Calculated properties

* V2IrRh (Cmmm), 2 + 2 superlattice: r²SCAN mean distance from Rh to its 13 nearest neighbours 2.722 Å